Calculated properties

When rhombohedral Ga₆AlN₇ (gallium aluminum nitride) (R3m, no. 160) is calculated with r2SCAN, the lattice parameter a is 3.168 Å and the unit-cell edge length c is 54.32 Å. When Sr2HgP2 (Cmc21) is calculated with r2SCAN, the lattice parameter a is 4.340 Å, the cell parameter along the b axis is 16.62 Å and the unit-cell edge length c is 7.491 Å. We ran r2SCAN on rhombohedral Mo₂GaC (molybdenum gallium carbide) (R3m, no. 160) and found that its lattice parameter a is 3.024 Å and its unit-cell edge length c is 19.92 Å. We ran r2SCAN on Pb substituting for Al (site 2 of 3) in In3Al3P5Sb (P3m1) (1 in 12) and found that its lattice parameter a is 4.103 Å, its unit-cell edge length c is 20.41 Å, its mean dopant-site bond length (CN = 4) is 2.789 Å and its ΔV_atom/V_atom is 1.791 %. We ran HSE06 on monoclinic Cu₂AlBS₄ (C2, no. 5) and found that its lattice parameter a is 7.305 Å, its cell parameter along the b axis is 9.796 Å, its unit-cell edge length c is 5.167 Å, its crystallographic density Dx is 3.723 g/cm³, its average nearest-neighbor distance is 2.073 Å and its mean interatomic distance between boron and its 4 nearest neighbouring atoms is 1.936 Å. When a Pd dopant on a Pb site in galena (lead(II) sulfide) (Fm-3m, no. 225) (1 in every 16 substituted) is calculated with r2SCAN, the lattice parameter a is 5.918 Å, the mean dopant-site bond length (CN = 6) is 2.724 Å and the ΔV_atom/V_atom is -2.833 %. We ran r2SCAN on orthorhombic intermetallic IrAg₂Zn₈ (Immm, no. 71) and found that its lattice parameter a is 4.197 Å, its cell parameter along the b axis is 6.788 Å, its unit-cell edge length c is 11.49 Å, its crystallographic density Dx is 9.443 g/cm³, its average nearest-neighbor distance is 2.584 Å and its shortest nearest-neighbor distance is 2.555 Å. We ran r2SCAN+D3(BJ) on trigonal La₂SiBr₂ (P-3m1, no. 164) and found that its lattice parameter a is 4.407 Å and its unit-cell edge length c is 9.908 Å.